Simulation summary

r2SCAN meta-GGA predicts that Al4Ba2Si3Ge (P-4m2) has a 300 K lattice-scattering resistivity in the basal plane of 14.88 uOhm cm, a phonon contribution to the c-axis resistivity at room temperature of 255.0 uOhm cm, an e-ph coupling constant of 0.557 and a 300 K electron mean free path of 7.347 nm.
r2SCAN meta-GGA predicts that Zr2NiAl (Pmm2) has a computed band gap of 0.0 eV.
PBEsol+SOC gives Ru2Sc3Mg (P4/mmm) (remark: doubtful) a DOS within ~0.2 eV of E_F of 0.658 states/eV per atom.
r2SCAN meta-GGA gives Rh6AlHf2Sc3 (Immm) (-1.2% (010) biaxial strain) a DOS within ~0.4 eV of E_F of 0.573 states/eV per atom, a ΔE vs. the undeformed cell of 1.422 meV per atom and a mean in-plane stress (negative in compression) of -0.556 GPa.
HISS gives CoIrRuNb (Pmmm) (at 1.5 gigapascals) a DOS within ~0.2 eV of E_F of 0.406 states/eV per atom and a Fermi velocity averaged over the Fermi surface of 6.603 10⁵ m/s.
r2SCAN meta-GGA predicts that Zn2SiO4 (Cmmm) has a computed band gap of 2.6 eV. In experiments on Zn2SiO4 (willemite, R-3), the band gap is 5.4 eV.
MACE-MPA-0 (machine-learned potential) gives AlGa3As3Sb (Amm2) an incompressibility of 58 GPa.
r2SCAN meta-GGA gives VLiO2 (P6_3/mmc) a mean κ_lat (T = 300 K) of 52.23 W/(m K), a κ_lat ⊥ c at room temperature of 73.04 W/(m K), a lattice thermal conductivity κ_L along c at room temperature of 10.61 W/(m K) and an isotropic average of the lattice thermal conductivity tensor at room temperature in the absence of isotopic disorder of 54.53 W/(m K).